DFT results

formula	symmetry	theory	result
Li3Ga2N3	P63mc	a calculation of effective masses (r2SCAN on HSE06's structure, without spin-orbit coupling)	mean hole mass 1.75 mₑ; hole mass in the lightest direction 1.18 mₑ; density-of-states mass of the holes 4.16 mₑ; holes' distance to the next band at their edge 0.00 eV; holes' least distance to the next band, among the states near their edge 0.00 eV; distance from the holes' edge to the other spin's 0.00 eV
Hf1 In1 Ir1 Ru1	F4̄3m	PBEsol	volume 16.4 Å³ per atom